Simulation summary

According to r²SCAN, the K-C pair (Kᵢ–C_O) in alpha-quartz SiO₂ (total magnetic moment 0 μB for q = +3 and 1 μB for q = +2) (remark: it has rearranged away from the named sites; the same atoms are lower as another defect; a lower electronic state was found; the pair isn't bound at some charges; an unsure charge correction; one vibration describes it poorly; such values missed their lab check) has a HR factor, q = +3, starting at the q = +2 geometry of 72, an effective phonon energy at charge +3, +3/+2 configuration coordinate of 20 meV, a HR factor, q = +2, starting at the q = +3 geometry of 57, an effective phonon energy at charge +2, +3/+2 configuration coordinate of 35 meV and an emission linewidth at 0 K for electron capture by the +3 charge state of 0.55 eV.
At the HISS level, the H-Sn pair (Hᵢ–Sn_Zn) in zinc oxide (ZnO) (net magnetization 0 μB (q = +3), 1 μB (q = +2), metastable geometry for q = +3) (remark: one charge is never the lowest (negative U); the pair isn't bound at some charges; one vibration describes it poorly; from an extrapolated curve; such values missed their lab check) shows a HR factor, q = +2, starting at the q = +3 geometry of 23.
According to HISS, Mg replacing Zr in monoclinic ZrO₂ (total magnetic moment 0 μB for q = 0 and 1 μB for q = -1) (remark: a lower electronic state was found; one charge is never the lowest (negative U); one vibration describes it poorly; from an extrapolated curve; such values missed their lab check) has a HR factor, q = -1, starting at the q = 0 geometry of 120.
At the r²SCAN level, a N interstitial defect in ordered Hf₀.₅Zr₀.₅O₂ (space group Pc) (net magnetization 0 μB (q = +3), 1 μB (q = +2), metastable geometry for q = +2) (remark: one vibration describes it poorly; from an extrapolated curve; such values missed their lab check) shows a HR factor, q = +2, starting at the q = +3 geometry of 110.